{"compound": "C2 N6 Si3", "space_group": "R3̄c, #167", "method": "r2SCAN", "CBM effective mass [m_0]": 1.64}
{"compound": "Sr3Ge4", "space_group": "Cmcm", "method": "r2SCAN", "incompressibility [GPa]": 40}
{"compound": "indium aluminum phosphide (InAlP₂)", "space_group": "Pmn2₁, #31", "method": "r2SCAN", "ρ [g/cm³]": 3.68, "energy relative to competing phases [meV per atom]": 21, "cohesive energy Ec [eV atom⁻¹]": 3.73}
{"compound": "As4 Ge1 Si1 Zn2", "space_group": "I4̄, #82", "method": "r2SCAN", "volume per atom [A^3/atom]": 22.0}
{"compound": "scandium aluminum oxide (ScAl₃O₆)", "space_group": "Pna2₁, #33", "method": "r2SCAN", "magnetization M [Bohr magnetons per atom]": 0.00}
{"compound": "Zn4GeTe5", "space_group": "Imm2", "method": "r2SCAN+rVV10", "volume per atom [A^3/atom]": 29.8}
{"compound": "Sr3MgTa2O9", "space_group": "P21/c", "method": "r2SCAN", "rigidity modulus [GPa]": 82, "Young modulus [GPa]": 209}
{"compound": "Lu₂O₂Se (lutetium oxyselenide)", "space_group": "P6₃/mmc, #194", "method": "r2SCAN+rVV10", "formation energy per atom [eV atom⁻¹]": -3.41}